Calculated properties

* NH$_3$ on the (111) surface of iridium precovered with 7.8 chlorine atoms per nm², slab area 1.03 × 10⁻¹⁴ cm² per cell: rev-vdW-DF2 (remark: this method missed its lab check on clean surfaces; the layer rearranges into a higher form than its reference, and a lower one may exist; the search may have missed a lower arrangement of the layer) chemisorption or physisorption energy (negative if bound) -1.58 eV, adsorption energy relative to that on the clean surface (positive = destabilized) -0.28 eV
* the reaction CH3CH2OH* → CH3CH2O* + H* on Ru(0001) precovered with 9.8 CO per nm², 1.02 nm² cell: optB88-vdW//rev-vdW-DF2 (remark: not checked against measurements) ΔE of reaction with adsorbates at infinite separation -0.30 eV
* hydroxylated (101) face of α-cristobalite SiO$_2$ with 4.9 OH nm⁻² present as single silanols, band of the C-H stretch of CH3 bonded to N (mixed with the antisymmetric C-H stretch of CH3 bonded to N; the higher in wavenumber of 2 such; one mode per cell) at the reacting site after the step La-O-H* + Hf(NMe2)4 → La-O-Hf(NMe2)3* + HNMe2 (earlier: LaCp3 binds at O-H and loses Cp as CpH, then H2O replaces the grafted group's Cp with OH, releasing CpH (twice)), computational cell 1.6 nm² in area: GGA-PBEsol (remark: not checked against measurements; another conformer than in r2SCAN+rVV10; other bonds also changed, which the equation doesn't show; the product may have lower forms) infrared band strength per cell for out-of-plane polarisation 20 km/mol
* (110)-oriented GaP with a clean surface, etch step *GaCl + HCl(g) → *GaCl-Cl + H (on 1 P), where Cl is shared with Ga (HCl splitting its H-Cl bond; once the site has reacted with 1 HCl), periodic surface cell, 1.25 nm² in area: r2SCAN+rVV10 (remark: not checked against measurements) E$_{ads}$ before reaction (negative = bound) -0.76 eV, reaction energy relative to the separated reactants -0.59 eV
* elementary step Hf(NH)F* → Hf(NH)* + F* at the Hf/N-terminated (100) surface of HfN: harmonic transition-state theory on RPBE//rev-vdW-DF2 log10 of the forward rate coefficient in s⁻¹ at 200 °C -2.1, log10 of the forward rate coefficient in s⁻¹ at 300 °C 0.5, log10 of the forward rate coefficient in s⁻¹ at 400 °C 2.4, base-10 logarithm of the per-site reverse rate constant in s⁻¹ at 300 °C and unit coverages 5.5
* fluorinated α-Al2O3(0001), with 10.2 F per nm², reaction Al(OH)* + 2 F* → Al vacancy + AlF2(OH)(g) at a top Al atom (originally bonded to 3 F and 3 O), in a rebuilt form of the surface, 1.37 nm² cell: r2SCAN+rVV10 (remark: not checked against measurements; the surface has many rebuilt forms, and lower ones may exist) energy cost of releasing the etch product from the surface into the gas phase 5.44 eV
* amorphous Ga-Zn oxide (Ga:Zn = 5:1), O atom (bonded to 2 Ga; to 2 Ga and 1 Zn without the defect; 1.68 Å from the defect) at interstitial H (charge -1; as a hydroxyl; nearest metals Zn at 2.2 Å, Ga at 2.6 Å, Ga at 2.7 Å, Ga at 2.8 Å and Ga at 2.9 Å): HSE06 on r2SCAN geometries (remark: such values missed their lab check; a learned potential made the glass; metals trap two of the electrons; includes a lasting rearrangement of the glass) electric quadrupole coupling constant C_Q of the O-17 nucleus -4.57 MHz
* splitting of adsorbed SiI$_3$ into adsorbed SiI$_2$ and one iodine adatom on the silicon-terminated (10-11) plane of hexagonal MoSi$_2$: optB88-vdW//rev-vdW-DF2 (remark: not checked against measurements; the surface itself rearranges; an adsorbate has partly split) ΔE of reaction with adsorbates at infinite separation -0.79 eV
* cubic TiSrO$_3$, Bi-on-Sr substitution (Bi$_{\mathrm{Sr}}$), at the chemical-potential limit giving the lowest formation energy, Δμ(Bi) = 0 eV, Δμ(Sr) = -4.97 eV (elemental references): r2SCAN with HSE06 band edges + a hydrogenic model with r2SCAN's band mass (remark: not checked against measurements) formation energy E$_f$ of the defect with charge 0 for a Fermi level at the top of the valence band 1.04 eV
* amorphous indium gallium zinc oxide with an atomic ratio of In:Ga:Zn = 1:4:1, Ga atom (bonded to 5 O; 3.73 Å from the defect) at an O vacancy (charge +2; the missing O was bonded to 3 Ga; nearest metals Ga at 2.4 Å, Ga at 2.7 Å, Ga at 2.9 Å, Ga at 3.3 Å and Ga at 3.5 Å): HSE06 on r2SCAN geometries (remark: such values missed their lab check; a learned potential made the glass) NQCC C_Q for Ga-71 -10.8 MHz
* homogeneous gas reaction in which TiH$_2$Br$_2$ and SiH$_4$ swap ligands to yield TiH$_3$Br and SiH$_3$Br: ωB97M-V//ωB97X-D3(BJ) (remark: not checked against measurements) ΔH$_{rxn}$ at 298 K 116.7 kJ/mol, ΔG$_r$ at 1 bar and 100 °C 112.4 kJ/mol, ΔG$_r$ at 1 bar and 200 °C 110.9 kJ/mol, ΔG$_r$ at 1 bar and 300 °C 109.2 kJ/mol, ΔG$_r$ at 1 bar and 400 °C 107.4 kJ/mol
* clean Pt(111), ordered monolayer of the phosphonic acid C12H27O3P (R-PO(OH)2 → RPO3H* + ½ H2, R = dodecyl), molecular coverage 4.28 nm⁻², 2 per periodic cell: rev-vdW-DF2 (remark: this kind of calculation missed its lab check) monolayer thickness (top atom of the uncoated surface to top atom of the molecules, excluding H) 14.4 Å
* periclase (MgO), Na-on-Mg substitution complexed with a Mg vacancy defect (Na$_{\mathrm{Mg}}$–v$_{\mathrm{Mg}}$), charge 0, spin 3/2, about Cs symmetry, nucleus: O with 5 Mg at 2.04 to 2.08 Å, 3.05 Å from the atom with the most spin, mean of 2 alike: DD-PBE0 on HSE06 geometries isotropic part of the ¹⁷O hyperfine tensor -4.52 MHz, A$_{dip}$(¹⁷O) (A∥ = A$_{iso}$ + 2A_dip) -3.45 MHz, eQV_zz/h at the ¹⁷O nucleus -0.56 MHz, spin density integrated over the atom's Voronoi cell 0.079 electrons
* m-ZrO$_2$(010) with TiN(001) top and bottom electrodes and 5.5 additional O atoms per nm², O atom (bonded to 1 C at 1.30 Å, 1 Ti at 2.08 Å and 1 Zr at 2.18 Å; bonded to the added C; 1.7 Å into the monoclinic ZrO2(010) from the electrode's outer plane) at interstitial C (1.3 Å outside the electrode's outer plane) in a stack: r2SCAN ΔSCF (remark: atoms' shifts narrowly missed their lab check; one small model of the interface) O 1s binding energy shift with respect to the same atom without the defect 2.81 eV
* reconstructed amorphous Si$_3$N$_4$ with NH$_2$ and NH, plus 0.9 HCl per nm², recoil ejection of SiCl from the surface, 31.97 eV recoil of SiCl as a whole along the outward surface normal, 3 Si-N bonds to the surface, Si 2.31 Å below the highest atom, 1.16 nm² cell, 0 K, single trajectory, departing fragment = kicked atoms plus any ligands still attached, minus any atoms that broke away: r2SCAN molecular dynamics (remark: a learned potential made the glass) backward pull on the departing fragment at 5.5 fs 8.47 eV/Å, backward pull on the departing fragment at 11.09 fs 9.79 eV/Å, backward pull on the departing fragment at 16.8 fs 5.83 eV/Å, backward pull on the departing fragment at 23.55 fs 3.67 eV/Å, backward pull on the departing fragment at 30.45 fs 3.49 eV/Å, backward pull on the departing fragment at 37.57 fs 3.21 eV/Å
* clean (10-10)-oriented AlN surface, C atom (bonded to H and 2 C; one of 3 alike) of adsorbed RuCp2 (with a ligand detached from its metal), coverage = 1.08/nm2: r2SCAN ΔSCF on r2SCAN+rVV10 geometries (remark: not checked against measurements; partly dissociated, with a bond stretched by over 18%) core-level C 1s binding-energy shift (relative to C bonded to H, 2 C and Ru in gaseous RuCp2) -0.45 eV, initial-state part of the C 1s shift (relative to C bonded to H, 2 C and Ru in gaseous RuCp2) 0.92 eV, final-state (screening) part of the C 1s shift (relative to C bonded to H, 2 C and Ru in gaseous RuCp2) -1.37 eV
* diamond (C), Cd substitutional (Cd$_{\mathrm{C}}$), 0 charge state, spin-1, near-C_3v symmetry: DD-PBE0 on HSE06 geometries (remark: such values missed their lab check; not corrected for spin contamination) ZFS parameter D (spin-spin only) 2276 MHz, unsigned ZFS E value (electron spin dipolar term only) 0.00 MHz
* hexagonal Co (P6$_3$/mmc), freestanding (0001) thin film (t = 1.19 nm), 6 layers of atoms, upper face decorated with ordered hydrogen adatoms at an areal density of 9.6 nm⁻²: RPBE on rescaled PBEsol geometries DOS at E$_F$ per conductor atom 0.975 states/(eV atom)
* cubic Al$_3$Sc intermetallic (Pm-3m), Ag randomly substituted for Al, Al-site fraction 8%, overall site fraction 5.8/100, no phonons, direction-averaged: PBEsol + Kubo-Greenwood residual resistivity ρ$_0$ 33.6 uOhm cm, concentration-normalised residual resistivity of the defects 5.8 μΩ cm per % of sites
* WSi$_2$(112) surface reaction WO$_2$* → WO* + O* (tetragonal structure, Si-terminated slab, 16.9 at./nm² of preadsorbed Si), slab area 1.24 × 10⁻¹⁴ cm² per cell: harmonic transition-state theory on rev-vdW-DF2 (remark: this method missed its lab check on clean surfaces' barriers; the surface itself rearranges; the layer rearranges into a lower form than its reference; the layer has a lower arrangement that the search missed) base-10 logarithm of the per-site reverse rate constant in s⁻¹ at 300 °C and unit coverages 3.4
* interstitial Zn near the interface of amorphous HfO2 on amorphous InGaZn4O7, 5.9 Å into the amorphous HfO2 from interface 1, bonded to 5 O at charge +2, Fermi level at the VBM of amorphous InGaZn4O7, against hcp Zn: HSE (remark: one site in one model; includes a wider rearrangement of the stack; not converged with the cell's size; a hybrid's energy for a metal is a doubtful reference; not checked against measurements) formation energy (q = +2) -4.96 eV
* gas-phase silylation Rh(Me-amd)(CO)2 + Si2H6 → Rh(SiH3)(CO)2 + SiH3N(C(CH3)(NCH3))(CH3), Me-amd: N,N'-dimethylacetamidinate: r2SCAN-D4//ωB97X-D3(BJ) (remark: not checked against measurements) ΔH$_{rxn}$ at 298 K 45.2 kJ/mol
* the reactant complex of the gas-phase abstraction Rh(MeCp)(chd) + CH3 → Rh(cyclo[CH2CHCHCHCHCH])(MeCp) + CH4, doublet; chd: 1,3-cyclohexadiene: ωB97M-V//ωB97X-D3(BJ) (remark: not checked against measurements) H − H(separated reactants) at 298 K -36.8 kJ/mol
* amorphous ternary oxide containing indium and zinc in a mole ratio of 5 to 1, In atom (bonded to 5 O; 3.60 Å from the defect) at an O vacancy (charge +2; the missing O was bonded to 2 In and 1 Zn; nearest metals Zn at 2.3 Å, In at 2.3 Å, In at 2.5 Å, Zn at 3.0 Å and Zn at 3.1 Å): r²SCAN (remark: not checked against measurements; a learned potential made the glass; without the cell's charged background, about 0.2 eV higher per unit of positive charge; with the core hole its sign may differ) In 1s binding energy shift without final-state effects, relative to the In average in the defect-free film 0.37 eV, initial-state In 1s core-level binding energy shift relative to the same atom in the defect-free structure 0.22 eV
* single platinum adatom on the fluorine-terminated (111) surface of silicon (one fluorine atom per top-layer atom): transition-state theory on HSE06//r2SCAN+rVV10 with r2SCAN+rVV10's prefactor (remark: the same calculation in r2SCAN+rVV10 missed its lab check on barriers; the adatom is metastable, as it's lower once it enters or rearranges the surface; it lies within the top layers, so is no ordinary adatom; the saddle lies beneath the surface; an idealized termination) jump rate per path along the easiest diffusion direction at 25 °C 2200 s⁻¹, jump rate per path along the easiest diffusion direction at 100 °C 140000 s⁻¹, jump rate per path along the easiest diffusion direction at 250 °C 1.7e+07 s⁻¹, jump rate per path along the easiest diffusion direction at 400 °C 2.4e+08 s⁻¹
* one adsorbed O atom on an Cu(110) substrate: transition-state theory on r2SCAN+rVV10 (remark: this method missed its lab check on barriers; only a scale, as the barrier is under 3 kT) jump rate per path along the easiest diffusion direction at 400 °C 1.9e+11 s⁻¹
* slab of Ge(111) whose top-layer atoms are each capped with one H, etch step (*Ge)GeHCl2 + HF(g) + H2O(g) → *GeH + GeHCl2F(g) + H2O(g) (HF breaking the last Ge-Ge back bond, with H2O as the proton's relay), simulation box with 1.25 nm² in-plane area: transition-state theory on HSE06-D3(BJ)//r2SCAN+rVV10 (remark: r2SCAN+rVV10 missed its lab check on barriers; a lower path may exist) log₁₀ of the surface reaction rate constant k (s⁻¹) from the adsorbed state at 25 °C -25.4, log₁₀ of the surface reaction rate constant k (s⁻¹) from the adsorbed state at 250 °C -9.7, log₁₀ of the surface reaction rate constant k (s⁻¹) from the adsorbed state at 600 °C -1.5
* cubic indium phosphide (InP) (F-43m), (110) cleavage through a layer of interstitial H, H at 2.03 atoms per nm² = 1 per 2 primitive cells of the plane, no net charge, fracture between atomic planes spaced 2.09 Å, In+P-terminated on both sides: r2SCAN+rVV10 on r2SCAN geometries (remark: not checked against measurements) change in rigid work of separation per H atom relative to the pure crystal -0.91 eV, peak cohesive stress in unrelaxed cleavage, approximated by the stress at r2SCAN's peak-stress opening 13.5 GPa, peak traction change Δσ$_{max}$/σ$_{max}$,0 relative to the pure crystal (estimated at the r²SCAN peak opening) -10.8 %
* Ta$_2$O$_5$ glass, reaction Ta-O + CH3OH → Ta-OCH3 + H-O of one molecule with one Ta-O bond, for one representative 2.03 Å Ta–O bond, attacked Ta coordinated by 6 O, leaving O by 3 Ta, at 130° and 135° to the breaking bond: r2SCAN+rVV10 (remark: a learned potential made the glass; other bonds change too; the attacked bond doesn't fully break) ZPE(TS) − ZPE(free gas) − ZPE(empty glass) 0.06 eV, ZPE correction to ΔE$_{rxn}$ (relative to the separated gas molecule and glass) 0.13 eV
* monoclinic B$_4$C (Cm), Se-on-C substitution (Se$_{\mathrm{C}}$), substitutional site 2a, coordination number 6 with B ligands, mean bond length at the site 1.74 Å: DD-RSH-CAM charge-state transition level (0/2+) referenced to the VBM 2.08 eV, charge-state transition level (0/2+) under the CBM 1.93 eV, charge-state transition level (2−/0) referenced to the VBM 3.29 eV, charge-state transition level (2−/0) under the CBM 0.72 eV
* wet-etch step in which F⁻(aq) cleaves the Si-Si bond of Si(OH)$_3$-Si(SiH$_3$)(GeH$_3$)$_2$ (cluster model of SiGe), explicit solvation by 3 further H2O, 1 mol dm⁻³ etchant, by an associative mechanism: LC-ωPBE-D3(BJ)/SMD//B3LYP-D4 (remark: this method missed its lab check) Gibbs energy ΔG of the post-reactive complex relative to the reactants at infinite separation (25 °C) -53.0 kJ/mol
* tetragonal tantalum silicide (Ta$_2$Si) (I4/mcm), freestanding (110) thin film (t = 1.16 nm), atomic layers: 11, termination: Ta on Si (both surfaces), as-cut outer layer spacing: 0.75 Å, temperature: 300 K, current direction: [1-1-1], projection: atomic spheres: r²SCAN ballistic conductance projected onto layer 1 from the top (Ta), normalised to the total 14.5 %, ballistic conductance projected onto layer 2 from the top (Si), normalised to the total 3.2 %, ballistic conductance projected onto layer 3 from the top (Ta), normalised to the total 7.8 %, ballistic conductance projected onto layer 4 from the top (Ta), normalised to the total 15.9 %, ballistic conductance projected onto layer 5 from the top (Ta), normalised to the total 8.1 %, ballistic conductance projected onto layer 6 from the top (Si), normalised to the total 1.0 %